DFT results

Ba2YCu2F11 (P32) by r2SCAN meta-GGA → electron density-of-states effective mass 20 m_e, conduction band effective density of states N_c at 300 K 2.3e+21 cm^-3, energy of the next same-spin conduction band above the lowest conduction band 0.00 eV, spin splitting between the conduction band edges 0.09 eV, hole DOS effective mass 14 m_e, effective DOS N_v (T = 300 K) 1.4e+21 cm^-3